Computed values

[r²SCAN+D3(BJ)-ATM] Na2La2Se3S in Cm, monoclinic (remark: doubtful: it includes the strain energy of another functional's geometry): mixing energy relative to NaLaSe2 and NaLaS2 in the R-3m structure = 3.235 meV atom⁻¹